Relaxed structures from a DFT study of a Si vacancy near the interface of nitrided SiO2 on the polar faces of 4H-SiC

They can include metastable forms and reference structures, such as a clean host or a free molecule. Learned potentials proposed many of the starting structures, and made any amorphous part.

A periodic cell (C83H3N13O62Si121, net moment 2 μB), relaxed in r2SCAN:
282
Lattice="11.0972 0 0 -0.4268 11.089 0 -0.4669 -0.38 26.8402" pbc="T T T"
C 7.995 0.699 0.518
C 2.035 2.065 0.71
C 3.293 7.294 0.703
C 0.216 7.948 0.682
C 10.134 2.929 0.793
C 6.345 6.512 0.755
N 8.386 8.77 0.847
N 10.569 10.969 0.85
N 5.014 1.379 0.922
C 1.213 5.061 0.877
N 5.431 9.567 0.875
N 2.471 10.253 0.941
N 7.099 3.603 0.971
N 4.196 4.288 0.975
N 9.253 5.81 1.014
Si 7.135 10.006 1.223
Si 1.593 0.326 1.344
Si 9.741 1.11 1.273
Si 6.691 1.897 1.345
Si 5.039 7.856 1.285
Si 1.995 8.558 1.332
Si 10.042 9.303 1.264
Si 3.765 2.591 1.361
Si 0.763 3.329 1.426
Si 8.782 4.118 1.435
Si 5.847 4.775 1.437
Si 2.945 5.519 1.431
Si 8.055 7.068 1.394
Si 4.16 10.759 1.364
Si -0.162 6.258 1.474
C 1.6 0.385 3.236
C 9.653 0.932 3.191
C 6.721 1.848 3.239
C 5.01 7.799 3.201
C 1.95 8.521 3.228
C 9.979 9.397 3.207
C 7.334 10.076 3.172
C 3.721 2.593 3.259
C 0.721 3.319 3.292
C 8.843 4.034 3.303
C 5.861 4.826 3.303
C 2.877 5.574 3.299
C -0.146 6.337 3.326
C 7.98 7.045 3.273
C 4.193 10.726 3.251
C 8.846 10.492 3.368
Si 6.359 0.127 3.876
Si 3.316 0.867 3.89
Si 0.283 1.557 3.878
Si 8.43 2.26 3.887
Si 5.439 3.083 3.9
Si 2.448 3.823 3.913
Si 10.537 4.575 3.922
Si 7.568 5.304 3.921
Si 4.592 6.07 3.908
Si 1.576 6.805 3.908
Si 9.647 7.623 3.907
Si 6.749 8.323 3.859
Si 3.702 9.017 3.863
Si 0.663 9.784 3.87
C 6.301 0.116 5.781
C 3.314 0.874 5.785
C 0.326 1.613 5.769
C 8.461 2.238 5.784
C 5.458 3.08 5.79
C 2.454 3.835 5.795
C 10.546 4.596 5.8
C 7.578 5.3 5.803
C 4.58 6.056 5.794
C 1.578 6.803 5.797
C 9.656 7.651 5.795
C 6.682 8.26 5.768
C 3.7 9.003 5.771
C 0.713 9.766 5.766
Si 1.604 0.383 6.396
Si 9.781 0.972 6.437
Si 6.732 1.83 6.419
Si 3.743 2.6 6.409
Si 0.737 3.347 6.401
Si 8.854 4.038 6.403
Si 5.861 4.817 6.42
Si 2.871 5.566 6.411
Si -0.148 6.358 6.405
Si 7.98 7.052 6.419
Si 4.982 7.779 6.415
Si 1.988 8.526 6.416
Si 10.065 9.435 6.45
Si 4.154 10.719 6.411
Si 7.11 9.952 6.468
C 1.584 0.37 8.283
C 9.693 1.089 8.308
C 6.711 1.853 8.311
C 3.736 2.604 8.29
C 0.731 3.338 8.285
C 8.827 4.077 8.276
C 5.848 4.819 8.31
C 2.871 5.564 8.292
C -0.145 6.322 8.283
C 7.976 7.046 8.315
C 4.984 7.776 8.311
C 1.994 8.519 8.318
C 10.103 9.283 8.336
C 4.139 10.725 8.312
C 7.106 9.983 8.353
Si 4.998 1.364 8.942
Si 2.035 2.084 8.889
Si 10.092 2.833 8.871
Si 7.13 3.587 8.937
Si 4.142 4.329 8.947
Si 1.154 5.1 8.884
Si 9.261 5.803 8.929
Si 6.266 6.546 8.946
Si -0.11 -0.1 8.97
Si 7.984 0.621 8.955
Si 3.277 7.282 8.954
Si 0.28 8.032 8.951
Si 8.404 8.771 8.962
Si 5.403 9.489 8.967
Si 2.427 10.241 8.957
C 10.083 2.836 10.723
C 1.158 5.109 10.75
C 7.985 0.632 10.85
C 4.99 1.366 10.84
C 2.042 2.072 10.753
C 7.135 3.596 10.834
C 9.265 5.8 10.835
C 6.269 6.547 10.845
C -0.107 -0.093 10.867
C 4.142 4.331 10.858
C 3.272 7.273 10.865
C 0.273 8.022 10.864
C 8.41 8.778 10.853
C 5.402 9.482 10.866
C 2.419 10.233 10.872
Si 0.729 3.337 11.159
Si 8.861 4.064 11.444
Si 7.984 7.046 11.448
Si 1.59 0.4 11.518
Si 9.707 1.146 11.454
Si 6.696 1.873 11.453
Si 3.702 2.603 11.468
Si 5.861 4.823 11.483
Si 2.838 5.543 11.492
Si -0.127 6.279 11.491
Si 4.977 7.751 11.504
Si 1.979 8.499 11.494
Si 10.115 9.282 11.493
Si 7.112 9.997 11.471
Si 4.134 10.728 11.476
C 0.731 3.331 12.885
C 6.68 1.886 13.322
C 7.994 7.057 13.314
C 9.722 1.174 13.352
C 3.685 2.614 13.38
C 8.897 4.052 13.366
C 5.9 4.833 13.4
C 2.82 5.506 13.433
C -0.132 6.255 13.45
C 4.963 7.723 13.426
C 1.963 8.489 13.381
C 10.109 9.314 13.402
C 7.105 10.009 13.359
C 4.132 10.716 13.367
C 1.591 0.421 13.509
Si 0.355 1.843 13.913
Si 8.402 2.362 13.939
Si 2.21 3.74 13.899
Si -0.378 4.386 13.91
Si 7.658 5.332 13.936
Si 3.679 8.986 13.941
Si 6.251 0.162 13.961
Si 3.331 0.892 14.023
Si 5.419 3.13 13.999
Si 9.672 7.585 13.969
Si 6.693 8.263 13.986
Si 8.8 10.556 13.961
Si 4.547 5.965 14.063
Si 1.563 6.736 14.091
Si 0.715 9.747 14.085
C 0.733 3.306 15.207
H 6.704 8.251 15.467
O 3.636 0.976 15.649
O 8.385 2.197 15.58
O 7.949 5.452 15.553
O 3.484 8.947 15.565
O 8.552 10.742 15.598
N 6.298 0.413 15.706
O 4.547 5.685 15.705
N 9.502 7.778 15.682
N 5.374 3.109 15.762
N 0.734 9.433 15.834
N 1.63 6.8 15.872
Si 7.921 0.758 16.208
Si 5.057 1.471 16.308
H 0.718 3.282 16.296
Si 2.132 8.441 16.306
Si 8.985 6.322 16.444
Si 5.009 4.501 16.74
O 10.357 5.447 16.714
Si -0.625 8.779 16.712
Si 0.611 6.26 17.188
O 6.122 5.175 17.722
O 0.029 7.688 17.737
O 7.916 0.872 17.787
O 3.91 3.939 17.837
O 8.224 6.775 17.767
O 2.595 8.422 17.833
O 9.752 9.692 17.839
O 4.909 1.526 17.925
Si 6.873 6.351 18.533
O 1.162 5.66 18.614
O 5.955 7.678 18.697
O 0.285 0.652 18.828
Si 3.996 2.6 18.762
O 2.515 1.996 18.977
Si 10.01 10.476 19.225
Si 7.621 0.389 19.29
O 6.031 10.341 19.338
Si 2.471 8.857 19.369
O 2.079 10.426 19.379
Si 1.724 0.743 19.574
O 9.008 -0.229 19.804
Si 5.537 8.837 19.752
O 7.432 5.811 19.943
Si 0.683 6.38 20.03
O 3.948 8.778 20.008
O 7.405 1.741 20.145
O 10.142 6.22 20.121
O 1.432 7.84 20.102
O 4.628 2.827 20.223
O -0.376 9.808 20.56
Si 8.805 5.524 20.755
O 8.929 3.896 20.869
O 1.416 0.865 21.175
O 6.23 8.44 21.151
Si 7.92 2.713 21.346
O 1.194 5.653 21.392
Si 5.13 2.623 21.742
Si 0.211 10.67 21.829
O 6.551 3.387 21.916
O 5.433 1.074 22.141
O 8.572 6.144 22.221
O 7.593 10.425 22.155
O 8.657 1.835 22.495
Si 6.606 9.204 22.507
O 10.526 0.037 22.774
O 3.986 3.123 22.753
O 1.264 9.902 22.794
Si 8.971 0.325 22.995
Si 1.292 5.781 22.995
O 5.308 9.811 23.248
O 2.345 6.92 23.448
Si 5.277 0.242 23.522
O 1.828 4.371 23.547
Si 7.727 6.611 23.494
O 7.339 8.167 23.462
O 6.391 5.71 23.661
O -0.102 6.126 23.726
O 3.717 0.229 23.859
Si 3.184 3.665 24.036
Si 2.037 10.359 24.152
O 8.62 0.01 24.561
O 4.589 7.322 24.698
O 6.139 0.88 24.76
O 4.194 4.687 24.779
Si 5.294 5.865 24.828
O 8.631 6.523 24.811
Si 2.991 7.526 24.792
O 2.575 9.062 24.928
O 1.508 0.133 25.12
O 2.654 2.534 25.065
Si 10.126 6.048 25.09
O -0.05 2.159 25.201
O 8.273 2.372 25.336
Si 7.6 0.871 25.495
O 9.99 4.467 25.462
Si 1.428 1.655 25.675
Si 9.738 2.908 25.814
O 2.526 6.709 26.125
O -0.289 7.146 26.11
O 6.13 5.859 26.204
H 0.783 4.694 26.627

A periodic cell (C83H3N13O62Si121, charge -1, net moment 3 μB), relaxed in r2SCAN:
282
Lattice="11.0972 0 0 -0.4268 11.089 0 -0.4669 -0.38 26.8402" pbc="T T T"
C 7.985 0.701 0.576
C 0.274 7.899 0.615
C 2.032 2.031 0.742
C 3.331 7.288 0.723
C 6.37 6.532 0.781
N 5.013 1.378 0.94
C 10.126 2.9 0.856
C 1.237 5.023 0.876
N 8.416 8.811 0.946
N 10.529 10.946 0.949
N 7.106 3.613 0.981
N 4.211 4.278 0.985
N 9.268 5.823 1.02
N 5.465 9.582 0.958
N 2.469 10.243 0.963
Si 5.068 7.865 1.334
Si 2.007 8.538 1.338
Si 10.146 9.207 1.343
Si 7.171 10.037 1.337
Si 1.57 0.291 1.408
Si 9.708 1.078 1.383
Si 6.681 1.912 1.372
Si 3.762 2.583 1.383
Si 2.963 5.507 1.441
Si 8.088 7.096 1.444
Si 4.155 10.76 1.397
Si 0.769 3.304 1.455
Si 8.786 4.139 1.454
Si 5.858 4.786 1.45
Si -0.129 6.243 1.459
C 5.043 7.81 3.237
C 2.033 8.466 3.227
C 1.557 0.351 3.28
C 9.575 0.998 3.329
C 6.692 1.885 3.261
C 3.705 2.588 3.276
C 0.719 3.293 3.316
C 8.831 4.098 3.315
C 5.869 4.846 3.315
C 2.904 5.552 3.308
C -0.078 6.271 3.305
C 8.011 7.087 3.305
C 7.273 10.151 3.309
C 4.144 10.745 3.276
Si 9.789 7.637 3.828
Si 0.647 9.643 3.813
Si 6.271 0.178 3.908
Si 3.262 0.863 3.909
Si 0.259 1.544 3.915
Si 8.38 2.37 3.915
Si 5.413 3.113 3.907
Si 2.442 3.817 3.92
Si 10.549 4.569 3.924
Si 7.573 5.365 3.934
Si 4.605 6.083 3.915
Si 1.612 6.779 3.902
Si 6.77 8.349 3.896
Si 3.716 9.014 3.876
C 8.526 10.802 4.005
C 8.764 10.567 5.564
C 6.247 0.174 5.8
C 3.274 0.893 5.801
C 0.286 1.62 5.798
C 8.387 2.393 5.801
C 5.417 3.12 5.8
C 2.437 3.85 5.806
C 10.54 4.589 5.806
C 7.55 5.353 5.814
C 4.576 6.084 5.804
C 1.585 6.806 5.796
C 9.682 7.56 5.767
C 6.695 8.309 5.792
C 3.706 9.024 5.784
C 0.724 9.755 5.76
Si 10.091 9.299 6.301
Si 1.568 0.376 6.391
Si 9.663 1.141 6.368
Si 6.689 1.89 6.426
Si 3.714 2.618 6.413
Si 0.723 3.352 6.405
Si 8.823 4.117 6.408
Si 5.846 4.849 6.423
Si 2.868 5.583 6.41
Si -0.14 6.335 6.389
Si 7.987 7.078 6.406
Si 4.99 7.807 6.417
Si 1.992 8.537 6.406
Si 7.111 10.038 6.38
Si 4.121 10.751 6.417
C 1.571 0.386 8.281
C 9.67 1.122 8.259
C 6.691 1.889 8.318
C 3.72 2.625 8.297
C 0.724 3.359 8.292
C 8.817 4.114 8.286
C 5.838 4.845 8.317
C 2.868 5.584 8.296
C -0.145 6.335 8.279
C 7.973 7.07 8.311
C 4.982 7.801 8.314
C 1.992 8.534 8.316
C 10.087 9.303 8.251
C 7.121 10.026 8.287
C 4.126 10.75 8.318
Si -0.134 -0.084 8.912
Si 7.973 0.654 8.927
Si 4.983 1.389 8.941
Si 2.021 2.1 8.884
Si 10.08 2.858 8.857
Si 7.12 3.618 8.937
Si 4.133 4.35 8.946
Si 1.151 5.122 8.883
Si 9.259 5.832 8.925
Si 6.265 6.572 8.94
Si 3.274 7.303 8.949
Si 0.269 8.057 8.915
Si 8.403 8.801 8.918
Si 5.411 9.52 8.936
Si 2.414 10.256 8.948
C 10.074 2.855 10.714
C -0.123 -0.075 10.831
C 7.976 0.656 10.831
C 4.981 1.389 10.841
C 2.033 2.091 10.751
C 7.127 3.62 10.837
C 1.153 5.13 10.751
C 9.261 5.823 10.835
C 6.265 6.567 10.842
C 0.263 8.046 10.844
C 8.404 8.803 10.825
C 5.405 9.507 10.845
C 4.136 4.351 10.861
C 3.268 7.294 10.864
C 2.412 10.251 10.866
Si 0.72 3.357 11.149
Si 9.698 1.164 11.432
Si 6.689 1.895 11.443
Si 8.855 4.086 11.436
Si 7.98 7.072 11.432
Si 7.11 10.021 11.45
Si 1.576 0.416 11.494
Si 3.692 2.622 11.463
Si 5.854 4.845 11.48
Si 2.833 5.564 11.487
Si -0.132 6.304 11.478
Si 4.975 7.774 11.49
Si 1.97 8.519 11.479
Si 10.106 9.305 11.467
Si 4.129 10.747 11.46
C 0.723 3.35 12.877
C 9.715 1.191 13.338
C 6.675 1.904 13.317
C 7.989 7.08 13.303
C 7.102 10.029 13.343
C 3.677 2.631 13.378
C 8.891 4.07 13.363
C 5.894 4.852 13.402
C 2.815 5.524 13.432
C -0.138 6.277 13.443
C 4.958 7.743 13.42
C 1.956 8.507 13.372
C 10.103 9.333 13.385
C 4.127 10.732 13.356
C 1.581 0.438 13.496
Si 6.246 0.178 13.947
Si 0.348 1.86 13.9
Si 8.397 2.378 13.932
Si 2.202 3.758 13.893
Si -0.384 4.406 13.901
Si 7.653 5.353 13.926
Si 3.673 9.004 13.93
Si 8.796 10.573 13.945
Si 3.323 0.907 14.01
Si 5.412 3.146 13.994
Si 9.667 7.605 13.956
Si 6.689 8.284 13.972
Si 4.54 5.982 14.062
Si 1.557 6.755 14.081
Si 0.707 9.766 14.071
C 0.724 3.323 15.199
O 7.944 5.476 15.544
H 6.704 8.277 15.454
O 3.629 0.984 15.639
O 8.38 2.204 15.577
O 3.478 8.965 15.557
O 8.55 10.752 15.586
N 6.294 0.421 15.696
O 4.538 5.69 15.708
N 9.499 7.798 15.673
N 5.367 3.115 15.76
N 0.728 9.451 15.825
N 1.627 6.82 15.864
Si 7.916 0.764 16.2
Si 5.05 1.475 16.299
H 0.709 3.297 16.288
Si 2.126 8.462 16.297
Si 8.984 6.341 16.432
Si 5.006 4.505 16.74
O 10.355 5.463 16.701
Si -0.627 8.795 16.705
Si 0.609 6.275 17.176
O 6.129 5.179 17.711
O 0.025 7.7 17.73
O 7.912 0.86 17.783
O 8.231 6.785 17.763
O 2.585 8.45 17.827
O 9.756 9.703 17.841
O 4.906 1.52 17.919
O 3.925 3.937 17.857
Si 6.888 6.342 18.532
O 1.165 5.664 18.595
O 5.971 7.667 18.712
O 0.297 0.649 18.84
Si 4.007 2.591 18.774
O 2.523 1.993 18.996
Si 10.019 10.474 19.234
Si 7.627 0.382 19.291
Si 2.473 8.855 19.372
O 6.041 10.329 19.351
O 2.091 10.426 19.412
Si 1.731 0.742 19.598
O 9.015 -0.23 19.808
Si 5.546 8.825 19.766
O 7.456 5.773 19.925
Si 0.699 6.362 20.027
O 3.954 8.762 20
O 7.417 1.734 20.146
O 10.158 6.195 20.131
O 1.436 7.83 20.096
O 4.644 2.792 20.237
O -0.37 9.806 20.57
Si 8.816 5.503 20.765
O 8.944 3.875 20.897
O 1.408 0.865 21.195
O 6.227 8.422 21.167
Si 7.931 2.69 21.364
O 1.236 5.621 21.367
Si 5.147 2.589 21.76
Si 0.213 10.662 21.85
O 6.561 3.368 21.922
O 5.469 1.046 22.162
O 8.556 6.147 22.21
O 7.613 10.378 22.175
O 8.652 1.798 22.509
Si 6.609 9.172 22.533
O 10.527 0.016 22.798
O 4.005 3.072 22.776
O 1.275 9.893 22.801
Si 8.968 0.292 23.028
Si 1.291 5.727 22.981
O 5.315 9.79 23.267
Si 5.291 0.22 23.549
O 1.871 4.336 23.528
Si 7.736 6.576 23.516
O 2.269 6.91 23.47
O 7.322 8.125 23.489
O 6.423 5.647 23.689
O -0.144 5.98 23.659
O 3.725 0.216 23.858
Si 3.204 3.622 24.061
Si 2.051 10.339 24.166
O 8.609 -0.031 24.587
O 4.582 7.272 24.572
O 6.143 0.844 24.796
O 4.224 4.635 24.798
Si 5.301 5.839 24.832
O 8.665 6.493 24.811
Si 2.997 7.497 24.782
O 2.606 9.041 24.924
O 1.52 0.102 25.136
O 2.644 2.505 25.084
Si 10.149 5.967 25.071
O -0.056 2.103 25.242
O 8.276 2.321 25.37
Si 7.601 0.828 25.549
O 9.974 4.402 25.482
Si 1.428 1.616 25.717
Si 9.735 2.85 25.87
O -0.18 7.04 26.037
O 2.625 6.681 26.135
O 6.115 5.921 26.214
H 0.822 4.634 26.626

A periodic cell (C83H3N13O62Si121, charge +2), relaxed in HSE06:
282
Lattice="11.0972 0 0 -0.4268 11.089 0 -0.4669 -0.38 26.8402" pbc="T T T"
C 7.984 0.695 0.488
C 2.02 2.061 0.731
C 3.247 7.287 0.701
C 6.317 6.493 0.758
C 0.147 7.956 0.757
Si 7.071 9.995 0.768
N 4.992 1.358 0.944
C 10.1 2.892 0.86
C 1.177 5.056 0.908
N 8.322 8.833 0.944
N 5.418 9.559 0.867
N 10.55 10.964 0.916
N 7.073 3.567 1.012
N 4.173 4.276 1.001
N 2.441 10.24 0.965
N 9.204 5.81 1.077
Si 4.998 7.807 1.294
Si 1.587 0.329 1.369
Si 9.728 1.069 1.35
Si 6.664 1.865 1.36
Si 3.744 2.584 1.379
Si 2.918 5.505 1.449
Si 8.002 7.052 1.45
Si 1.958 8.545 1.356
Si 10.016 9.347 1.392
Si 4.111 10.763 1.381
Si 0.747 3.317 1.453
Si 8.749 4.102 1.477
Si 5.822 4.749 1.456
Si -0.199 6.247 1.516
C 6.75 1.721 3.239
C 4.952 7.761 3.197
C 1.929 8.49 3.244
C 1.591 0.377 3.261
C 9.668 0.883 3.336
C 3.722 2.572 3.27
C 0.721 3.321 3.315
C 8.82 4.033 3.333
C 5.856 4.797 3.316
C 2.858 5.554 3.312
C 7.938 7.135 3.303
C 4.133 10.686 3.251
C -0.173 6.326 3.358
C 9.969 9.435 3.357
Si 6.274 -0.012 3.911
Si 3.306 0.858 3.91
Si 0.343 1.59 3.935
Si 8.411 2.262 3.945
Si 5.443 3.034 3.914
Si 2.453 3.813 3.935
Si 7.542 5.321 3.95
Si 4.569 6.035 3.924
Si 1.56 6.776 3.938
Si 6.609 8.359 3.916
Si 3.663 8.979 3.88
Si 0.738 9.772 3.93
Si 10.524 4.562 3.955
Si 9.638 7.598 3.974
C 9.262 10.603 4.033
C 8.956 10.514 5.522
C 6.296 0.116 5.784
C 3.31 0.858 5.79
C 0.331 1.609 5.795
C 8.415 2.342 5.806
C 5.448 3.072 5.789
C 2.462 3.826 5.805
C 10.552 4.561 5.818
C 7.561 5.322 5.812
C 4.589 6.055 5.797
C 1.588 6.782 5.813
C 9.684 7.531 5.826
C 6.702 8.278 5.788
C 3.715 8.988 5.774
C 0.753 9.731 5.792
Si 1.605 0.365 6.429
Si 9.713 1.128 6.384
Si 6.714 1.846 6.435
Si 3.741 2.589 6.424
Si 0.754 3.34 6.429
Si 8.837 4.082 6.425
Si 5.857 4.811 6.433
Si 2.884 5.555 6.431
Si -0.123 6.293 6.434
Si 7.98 7.038 6.448
Si 4.993 7.773 6.438
Si 2.021 8.496 6.446
Si 10.146 9.242 6.407
Si 7.158 9.993 6.368
Si 4.15 10.707 6.429
C 9.704 1.085 8.249
C 1.603 0.359 8.287
C 6.717 1.851 8.306
C 3.747 2.595 8.289
C 0.75 3.333 8.293
C 8.835 4.082 8.281
C 5.856 4.812 8.309
C 2.889 5.557 8.296
C -0.126 6.304 8.293
C 7.989 7.037 8.319
C 5.003 7.771 8.31
C 2.018 8.504 8.325
C 10.126 9.267 8.285
C 7.175 9.996 8.256
C 4.156 10.717 8.307
Si -0.1 -0.11 8.941
Si 8.004 0.625 8.933
Si 5.009 1.359 8.948
Si 2.05 2.075 8.898
Si 10.105 2.831 8.863
Si 7.139 3.585 8.944
Si 1.175 5.093 8.902
Si 9.277 5.796 8.947
Si 8.43 8.765 8.941
Si 5.444 9.49 8.934
Si 4.154 4.32 8.959
Si 6.28 6.537 8.955
Si 3.298 7.272 8.97
Si 0.302 8.017 8.955
Si 2.446 10.226 8.968
C 2.058 2.062 10.746
C 10.095 2.825 10.703
C -0.096 -0.102 10.832
C 8.002 0.627 10.818
C 5.003 1.361 10.829
C 7.148 3.592 10.825
C 1.176 5.105 10.75
C 9.282 5.794 10.833
C 6.285 6.538 10.836
C 8.427 8.776 10.822
C 5.434 9.481 10.827
C 4.157 4.324 10.854
C 3.29 7.265 10.862
C 0.286 8.016 10.852
C 2.437 10.223 10.864
Si 0.742 3.329 11.144
Si 9.721 1.138 11.437
Si 6.711 1.867 11.441
Si 8.876 4.057 11.441
Si 8 7.043 11.438
Si 1.602 0.391 11.51
Si 3.715 2.596 11.468
Si 5.875 4.816 11.484
Si 2.854 5.535 11.499
Si -0.112 6.272 11.496
Si 4.998 7.748 11.494
Si 1.994 8.49 11.491
Si 10.128 9.278 11.48
Si 7.133 9.996 11.454
Si 4.155 10.72 11.462
C 0.741 3.325 12.864
C 9.737 1.167 13.326
C 6.693 1.881 13.301
C 8.913 4.046 13.349
C 8.008 7.057 13.293
C 7.119 10.007 13.331
C 4.148 10.706 13.344
C 3.697 2.609 13.366
C 5.916 4.829 13.387
C 2.833 5.498 13.425
C -0.12 6.248 13.438
C 4.978 7.72 13.405
C 1.974 8.479 13.366
C 10.12 9.31 13.379
C 1.601 0.413 13.485
Si 6.264 0.16 13.943
Si 0.367 1.837 13.89
Si 8.416 2.354 13.92
Si 2.218 3.731 13.883
Si -0.364 4.378 13.896
Si 7.675 5.33 13.92
Si 3.69 8.978 13.926
Si 8.811 10.552 13.941
Si 3.346 0.885 14.002
Si 5.431 3.126 13.989
Si 9.686 7.581 13.958
Si 6.709 8.262 13.965
Si 4.561 5.959 14.051
Si 1.573 6.727 14.087
Si 0.727 9.739 14.068
C 0.742 3.295 15.177
H 6.72 8.261 15.444
O 7.97 5.456 15.528
O 3.489 8.935 15.544
O 3.652 0.969 15.619
O 8.4 2.19 15.554
O 8.555 10.74 15.57
N 6.308 0.416 15.68
N 5.383 3.107 15.744
O 4.561 5.677 15.685
N 9.511 7.78 15.665
N 0.743 9.424 15.807
N 1.636 6.792 15.86
Si 7.929 0.757 16.184
Si 5.065 1.47 16.287
H 0.726 3.266 16.265
Si 2.136 8.434 16.287
Si 8.997 6.323 16.43
Si 5.021 4.5 16.729
O 10.368 5.448 16.692
Si -0.613 8.78 16.694
Si 0.614 6.259 17.181
O 6.127 5.183 17.706
O 8.226 6.77 17.747
O 0.035 7.688 17.717
O 7.918 0.874 17.761
O 3.924 3.938 17.823
O 2.591 8.424 17.812
O 9.786 9.704 17.821
O 4.909 1.528 17.901
Si 6.876 6.358 18.518
O 1.146 5.664 18.618
Si 3.992 2.595 18.738
O 5.963 7.684 18.693
O 0.273 0.673 18.833
O 2.513 1.992 18.939
Si 10.012 10.486 19.211
Si 7.62 0.383 19.258
Si 2.464 8.86 19.345
O 6.027 10.344 19.313
O 2.059 10.423 19.355
Si 1.723 0.748 19.551
Si 5.528 8.846 19.731
O 8.997 -0.246 19.775
O 7.43 5.83 19.936
Si 0.668 6.395 20.026
O 3.941 8.788 19.982
O 7.402 1.726 20.129
O 10.129 6.231 20.123
O 1.428 7.847 20.087
O 4.598 2.808 20.215
O -0.382 9.834 20.562
Si 8.797 5.523 20.739
O 8.913 3.896 20.839
O 6.201 8.473 21.149
O 1.443 0.875 21.158
Si 7.904 2.716 21.311
O 1.149 5.696 21.42
Si 5.112 2.625 21.725
Si 0.219 10.7 21.812
O 6.535 3.383 21.887
O 5.41 1.081 22.153
O 8.563 6.104 22.228
O 7.626 10.418 22.162
O 8.631 1.854 22.485
Si 6.617 9.216 22.495
O 10.544 0.094 22.765
O 3.992 3.133 22.765
O 1.253 9.933 22.806
Si 8.987 0.354 22.963
Si 1.277 5.792 23.013
O 5.353 9.835 23.29
O 7.34 8.161 23.445
Si 5.273 0.252 23.524
O 1.817 4.373 23.538
Si 7.713 6.604 23.477
O 2.353 6.911 23.471
O 6.359 5.735 23.68
O -0.079 6.14 23.826
O 3.727 0.212 23.91
Si 3.173 3.675 24.027
Si 2.022 10.367 24.16
O 8.634 0.072 24.549
O 6.13 0.91 24.773
O 4.165 4.702 24.797
Si 5.27 5.869 24.846
O 8.602 6.514 24.812
O 4.561 7.332 24.806
Si 2.958 7.531 24.816
O 2.53 9.062 24.95
O 1.503 0.149 25.143
O 2.638 2.558 25.08
Si 10.092 6.071 25.139
O -0.061 2.191 25.258
Si 7.604 0.939 25.439
O 8.26 2.433 25.373
O 9.969 4.499 25.575
Si 1.425 1.67 25.68
Si 9.73 2.93 25.866
O 6.11 5.839 26.233
O 2.457 6.728 26.154
O -0.421 7.203 26.203
H 0.745 4.692 26.659
